DFT results

formula  symmetry  case  functional  remark  result
hydrogen interstitial in melt-quenched amorphous InGaZnO4 (270 K/ps)  -  charge -1 (hydroxyl), O–Zn bond length 1.97 Å, O–In 2.29 and 2.50 Å, H to next O 1.83 Å  r2SCAN  a learned potential made the glass; this method's wavenumbers just missed their lab check  harmonic O-H stretching frequency 3269 cm^-1; d_O-H 0.987 Å; Bader charge of H 0.57 e
gaseous TiOI  -  name: iodooxotitanium  binary-encounter-Bethe (BEB) theory on Hartree-Fock orbitals with an ωB97M-V threshold  not checked against measurements; its ionization threshold is unsure; Hartree-Fock's electronic state may differ from DFT's  10 eV total electron ionisation (EI) cross-section 0.185 Å²; 12 eV total electron ionisation (EI) cross-section 1.17 Å²; 15 eV total electron ionisation (EI) cross-section 3.04 Å²; 20 eV total electron ionisation (EI) cross-section 5.58 Å²; 30 eV total electron ionisation (EI) cross-section 8.37 Å²; 50 eV total electron ionisation (EI) cross-section 10.1 Å²
interstitial N2 in an amorphous In–Ga–Zn oxide with atomic ratio In:Ga:Zn = 1:4:1  -  vs. gas-phase N2, Fermi level set to the CB edge, site by a void, relaxed structure for q = 0: N2 molecule, zero metal coordination on each N  DD-PBE0  a learned potential made the glass; not checked against measurements; without dispersion; one site in one model  E_f (q = 0) 1.64 eV
interstitial N at the (114)[1-10] symmetric tilt grain boundary in C11b WSi2  -  1 solute atom per 0.82 nm²  r2SCAN  not checked against measurements  solute-induced change in the work of separation per solute atom in the Rice-Wang model, lowest-energy site on either fracture surface (negative = embrittling) -1.63 eV; ΔW_sep per unit area with the solute on its preferred fracture surface, at the most stable site -0.32 J m⁻²; ΔE_seg,surf vs interstitial site in bulk WSi2, most stable site on either fracture surface, negative if bound -4.26 eV
LiPt7  No. 225  single-crystalline, specularity parameter p = 0, average over crystal orientations  r2SCAN + a Boltzmann size-effect model  not checked against measurements; its bulk resistivity comes from a calculation that missed its lab check  ρ_film (5 nm, 295 K) 16.8 micro-ohm cm; ρ_film (10 nm, 295 K) 13.9 micro-ohm cm; ρ_film (20 nm, 295 K) 12.4 micro-ohm cm; ρ_film (50 nm, 295 K) 11.6 micro-ohm cm
Hf0.5Zr0.5O2 with the monoclinic P21/c structure, La acceptors on 6.25% of the cation sublattice, O-site vacancies (1.56%) providing charge compensation  -  εxx = εyy = 0% referred to the polar phase's (001) plane, this phase's own lowest-energy orientation, one SQS realization, Hf15Zr15La2O63  PBEsol  not checked against measurements  ΔE vs. polar Pca21 film -23.4 meV per formula unit
non-crystalline In-Ga oxide of metal composition In:Ga = 2:1  -  O atom (bonded to 3 In; 3.04 Å from the defect) at an O vacancy (charge 0; the missing O was bonded to 4 In; nearest metals In at 1.9 Å, In at 2.1 Å, In at 2.2 Å, In at 2.6 Å and In at 3.6 Å)  r2SCAN  not checked against measurements; a learned potential made the glass; it may ionize in a larger cell; with the core hole its sign may differ  O 1s binding energy shift in the initial-state approximation, relative to the O mean in the pristine film -0.66 eV; ΔEB(O 1s, initial state) with respect to the same site in the defect-free cell 0.16 eV
AlMe2Cl adsorbed on Ge(100)-(2×1), with one OH and one H on each dimer, and every OH on the same side of the row  -  coverage 0.78 per nm², intact  ωB97M-V//r2SCAN+rVV10  not checked against measurements; counts from the monomer, though the vapour can be largely dimers  adsorption energy (negative if bound) -1.95 eV
Ni3Al  Pm-3m  interstitial O, under 1 bar of O2, if no compound forms  r2SCAN  not checked against measurements; run without spin, though r2SCAN would give the crystal moments; beyond the dilute limit, so only a formal value  log10 of the equilibrium concentration of dissolved O in atoms per host atom at 100 °C 0.5; log10 of the equilibrium concentration of dissolved O in atoms per host atom at 400 °C -1.9
COH(a) → CO(a) + H(a) on the Si-terminated (10-12) face of NbSi2  -  -  harmonic transition-state theory on optB88-vdW//rev-vdW-DF2  the same calculation in rev-vdW-DF2 missed its lab check on barriers  decadic logarithm of the forward rate coefficient in s⁻¹ at 200 °C 9.5; decadic logarithm of the forward rate coefficient in s⁻¹ at 300 °C 10.1; decadic logarithm of the forward rate coefficient in s⁻¹ at 400 °C 10.5; log10 of the backward rate constant in site⁻¹ s⁻¹ at 300 °C and unit coverages 0.2
alpha-quartz SiO2  P3221  Pt on Si's site, charge +1, spin 1/2, about C2 symmetry, nucleus: Si with 4 O at 1.60 to 1.62 Å, 5.63 Å from the atom with the most spin, mean of 2 alike  HSE06  the ground state is unsure; the isotropic part lacks core polarization  smallest-magnitude principal value of the ²⁹Si hyperfine tensor 0.33 MHz; ²⁹Si hyperfine parameter A2 (principal values ordered by magnitude) 0.73 MHz; largest-magnitude principal value of the ²⁹Si hyperfine tensor 0.83 MHz
reaction Zn(OAc)(g) + e⁻ → Zn(g) + OAc⁺(g, rearranged) + 2e⁻  -  -  PBE0-D3(BJ)//ωB97X-D3(BJ)  not checked against measurements  reaction threshold energy from thermochemistry at 0 K 9.85 eV
a-In–Ga–Zn–O with cation ratio In:Ga:Zn = 1:1:2  -  Zn atom (bonded to 3 O; 3.35 Å from the defect) at an O vacancy (charge +2; the missing O was bonded to 1 In, 1 Ga and 2 Zn; nearest metals Zn at 2.4 Å, Zn at 2.4 Å, Ga at 2.6 Å, Zn at 3.3 Å and Ga at 3.4 Å)  r2SCAN  such values missed their lab check; a learned potential made the glass; includes a lasting rearrangement of the glass  C_Q(⁶⁷Zn) 47.9 MHz; asymmetry parameter of the nuclear quadrupole interaction 0.61
solid Ga(BH4)(Me)2  -  molecular solid, space group P212121, 4 formula units in the primitive cell  r2SCAN+rVV10//rev-vdW-DF2  the same calculation in rev-vdW-DF2 missed its lab check on differences between like compounds; melting and decomposition are ignored  log10 of the vapor pressure in Pa at -75 °C -1.1; log10 of the vapor pressure in Pa at -25 °C 2.1; log10 of the vapor pressure in Pa at 25 °C 4.3; sublimation temperature at 1 Torr vapor pressure 248 K
gaseous TaCl2(NH2)⁻  -  anion of: amidodichlorotantalum  ωB97M-V//ωB97X-D3(BJ)  a ground state's spin is unsure  multiplicity of the most stable spin state 2
C6H6 on Ru(10-15)  -  1.69 nm² surface supercell  rev-vdW-DF2  not checked against measurements; a forced packing, past saturation  mean adsorption energy (per adsorbate, negative for favorable adsorption) at a surface density of 3.0 nm⁻² -1.67 eV